Computed values

zinc-blende GaAs [F-43m], sodium-for-gallium substitution, charge -1, spin 1/2, about C3v symmetry, nucleus: As with 3 Ga at 2.40 to 2.41 Å and 1 Na at 2.65 Å, 4.55 Å from the atom with the most spin, mean of 3 alike; DD-PBE0 on HSE06 geometries (remark: the isotropic part lacks core polarization); ⁷⁵As isotropic hfcc 5.75 MHz; b(⁷⁵As) (anisotropic hf term, A∥ = a + 2b) 6.89 MHz